First-principles data

## the reaction CH3OH* + Br* → CH3O* + HBr* on Mo(321) precovered with 6.3 Br per nm², 1.11 nm² cell
rev-vdW-DF2 results
remark: not checked against measurements
reaction energy (each species adsorbed separately): 0.69 eV

## peracetic acid (PAA) oxidation of the Si–Si bond of the Si model cluster Si(OH)3–SiH2OH in aqueous solution, 3 further explicit waters, etchant at 1 mol/L, multistep oxidation
ωB97M-V/C-PCM//B3LYP-D4 results
remark: this method missed its lab check
Gibbs energy of the reactant complex relative to the separated reactants (25 °C): 14.5 kJ/mol
Gibbs energy of the first transition state relative to the separated reactants (Si-O forms, 25 °C): 98.2 kJ/mol
Gibbs energy of the intermediate relative to the separated reactants (with the bond whole, 25 °C): 55.7 kJ/mol
Gibbs energy of the second transition state relative to the separated reactants (Si-O forms, Si-Si breaks and O-O breaks, 25 °C): 73.5 kJ/mol
Gibbs energy of the product complex relative to the separated reactants (25 °C): -574.9 kJ/mol

## WO3 with an amorphous structure, reaction W-O + H2S → W-SH + H-O of one molecule with one W-O bond, at one 1.94 Å bond picked for a low transition state, with the attacked W bonded to 5 O, and the leaving O to 2 W at an angle of 105° to the bond
transition-state theory on r2SCAN+rVV10 results
remark: not checked against measurements; a learned potential made the glass; other bonds change too; its cells are open ones, with large voids; may be several orders of magnitude too high; the search is unsure in glasses with a metal; the attacked bond doesn't fully break; counted from a lower form of the glass; no tunnelling or back reaction
log10 of the rate per bond in s⁻¹ (in equilibrium with the gas at 1 bar, 25 °C): 2.3

## cubic BAs, pair made of beryllium substituting for boron and carbon substituting for arsenic, in its lowest form at each charge
HSE06 results
remark: a charge isn't stable at this strain; not checked against measurements
change in formation energy at +2% biaxial strain in the (001) plane in the most favourable orientation (charge 0): 189 meV

## LaAlO3 with an amorphous structure, one N2 molecule, at one cell's lowest site, centred 2.17 Å from the nearest atom of the undisturbed glass, closest contact N to O 2.69 Å
PBE0-D3(BJ) on r2SCAN+rVV10 geometries results
remark: not checked against measurements; a learned potential made the glass; bonds of the glass change; counted from a lower form of the glass
solution energy (from the free gas, negative if bound): 0.51 eV

## interstitial O near the polar-face SiO2/4H-SiC interfaces, model 3, 1.0 Å into the amorphous SiO2 from interface 1, the Si face, (0001), of 4H-SiC against SiO2, bonded to 2 Si at charge 0, bonded to 2 Si at charge -2
r2SCAN results
remark: one site in one model; shallow levels aren't counted; the defect moves or rebonds away from this site
stable charge across the gap of 4H-SiC: 0.00 e

## amorphous In-Ga-Zn oxide (In:Ga:Zn = 5:1:6), Zn atom (bonded to 4 O; 2.81 Å from the defect) at an O vacancy (charge +2; the missing O was bonded to 2 In and 2 Zn; nearest metals Zn at 2.1 Å, In at 2.2 Å, In at 2.6 Å, Zn at 2.8 Å and Zn at 3.1 Å)
HSE06 on r2SCAN geometries results
remark: such values missed their lab check; a learned potential made the glass
quadrupole coupling C_Q of ⁶⁷Zn: 44.8 MHz

## wurtzite AlN (space group P63mc), C on N's site next to Sc on Al's site, charge 0, spin 1/2, about C3v symmetry, nucleus: N with 4 Al at 1.88 to 1.90 Å, 2.93 Å from the atom with the most spin, mean of 3 alike
PBEsol on HSE06 geometries results
isotropic ¹⁴N hyperfine coupling a: 4.83 MHz
axial ¹⁴N hyperfine coupling b (A∥ = a + 2b): 2.91 MHz
quadrupole coupling eQVzz/h of ¹⁴N: -0.16 MHz
net spin on the atom (in its Voronoi cell): 0.055 electrons

## gaseous SnH3(NHtBu), name: (tert-butylamido)trihydridotin
CCSD(T)//ωB97X-D3(BJ) results
remark: not checked against measurements
vertical ionization energy: 8.46 eV
adiabatic ionization energy: 7.85 eV

## tetragonal P42/nmc HfO2 with Sc and V substituting 3.12% and 3.12% of the cations, respectively, stress-free, one quasi-random Hf30ScVO64 cell
r2SCAN+rVV10 results
remark: not checked against measurements
shortest edge of the pseudocubic cell: 5.047 Å
middle edge of the pseudocubic cell: 5.049 Å
longest edge of the pseudocubic cell: 5.179 Å

## otherwise hydrogen-covered silicon (110) face, band of the bend of SiH bonded to three Si (4 modes per cell) beside the reacting site before the step BH3(g) → BH2* + H* (at two bonded surface atoms (bare Si and bare Si)), 1.3 nm² cell
r2SCAN+rVV10 results
harmonic wavenumber of the band's lowest mode: 616 cm-1
harmonic wavenumber of the band's highest mode: 641 cm-1

## an O vacancy with added 2 H near the interface of orthorhombic Hf0.5Zr0.5O2(100) on amorphous SiO2, 1.8 Å into the orthorhombic Hf0.5Zr0.5O2 from interface 1
HSE06 results
remark: one site in one model; a metastable level; this method missed its lab check
transition level above valence band of orthorhombic Hf0.5Zr0.5O2 (+1/0): 1.76 eV

## gaseous ZrCl3(NiPr2)⁻, doublet, anion of: trichloro(diisopropylamido)zirconium
ωB97X-D3(BJ) results
Hirshfeld spin population on the diisopropylamido ligand: 0.07

## gas-phase dissociative electron attachment e⁻ + Sn(NHMe)(NEtMe) → Sn(NHMe) + NEtMe⁻
CCSD(T)//ωB97X-D3(BJ) results
remark: not checked against measurements
thermochemical threshold energy at 0 K: 2.10 eV

## GeS2 with an amorphous structure, reaction S-S + NH3 → S-NH2 + H-S of one molecule with one S-S bond, at one 2.06 Å bond picked as typical, with the attacked S bonded to 2 S, and the leaving S to 1 S and 1 Ge at an angle of 96° to the bond
r2SCAN+rVV10 results
remark: not checked against measurements; a learned potential made the glass
energy of the molecule beside the bond before it reacts (relative to the free gas and the empty glass): -0.46 eV

## amorphous In-Ga-Zn oxide (In:Ga:Zn = 3:2:1), O atom (bonded to 2 In and 1 Ga at 1.85 to 2.19 Å), defect-free, quenched sample 3
LAK on r2SCAN geometries results
remark: such values missed their lab check; a learned potential made the glass
quadrupole coupling C_Q of ¹⁷O: 3.12 MHz

## polar orthorhombic (Pca21) Hf0.5Zr0.5O2 with Sr on 3.12% of the cation sites and compensating vacancies on 1.56% of the O sites, (111) film at +2% biaxial strain, one quasi-random Zr16Hf15SrO63 cell, uniform polarization reversal with the polar and spacer layers swapping roles
PBEsol results
remark: not checked against measurements
energy of the reversed state relative to the start, with the dopants left in place: 11.2 meV per formula unit
spontaneous polarization (half the charge switched along c): 45.4 μC/cm²

## GaN in the NaCl (B1) structure containing 4.17% dysprosium on the metal sites, stress-free, one quasi-random Ga46Dy2N48 cell
HSE06 on r2SCAN+rVV10 geometries results
remark: the same calculation in r2SCAN+rVV10 missed its lab check
energy relative to the wurtzite phase: 890.8 meV per formula unit

## HfO2-on-GaN heterostructure with (0001) substrate orientation, Ga atom (bonded to 4 N at 1.86 to 2.05 Å; 1.9 Å from the defect's centre; 1.5 Å into the GaN from the interface at the N face (000-1) of GaN) at an N dangling bond (backed by three Ga) (charge -1; 1.1 Å into the GaN from the interface at the N face (000-1) of GaN) in a stack
r2SCAN ΔSCF on HSE06 geometries results
remark: atoms' shifts narrowly missed their lab check; one small model of the interface
core-level Ga 2p binding-energy shift (relative to the mean line inside the GaN without the defect): -0.82 eV

## product complex of the gas-phase ligand exchange Hf(N(CH3)2)4 + AlH(CH3)2 → HfH(N(CH3)2)3 + Al(N(CH3)2)(CH3)2, singlet
r2SCAN-D4//ωB97X-D3(BJ) results
remark: not checked against measurements
enthalpy at 298 K relative to the separated reactants: -159.2 kJ/mol

## SiCl4 adsorbed on Si-terminated NbSi2(10-12) precovered with 16.3 F per nm², 1.53 nm² cell
rev-vdW-DF2 results
remark: this method missed its lab check on clean surfaces; the surface itself rearranges; the layer rearranges into a lower form than its reference; the layer has a lower arrangement that the search missed; may include a further rebuilding of the surface
adsorption energy (negative if bound): -0.31 eV
change in adsorption energy from the clean surface (positive if weaker): 0.09 eV

## gaseous RhCp(CO)(thf), name: carbonyl(cyclopentadienyl)(tetrahydrofuran)rhodium
B2GP-PLYP-D3(BJ)//ωB97X-D3(BJ) results
remark: not checked against measurements; lacks the spin-orbit correction
anion vertical detachment energy (the anion is in loosely held pieces): 2.34 eV

## zinc-blende ZnTe, aluminum substituting for zinc, in its lowest form at each charge
r2SCAN results
remark: not checked against measurements
relaxation volume (charge +1, Fermi level at the valence band top): 7.3 Å³
relaxation volume (charge +1, Fermi level at the conduction band bottom): 23.4 Å³
slope of the formation energy with tensile biaxial strain in the (001) plane (charge +1, Fermi level at the valence band top): -21 meV/%
slope of the formation energy with tensile strain under uniaxial stress along [110] (charge +1, Fermi level at the valence band top): -10 meV/%

## O2 adsorbed at the bare (110) facet of GaP, coverage 0.80 per nm², reacted: split into 2 × O (on Ga and P), 1 O-O bond opened
r2SCAN+rVV10 results
remark: this method missed its lab check; other products may be lower
reactive adsorption energy from the gas (negative if exothermic): -4.86 eV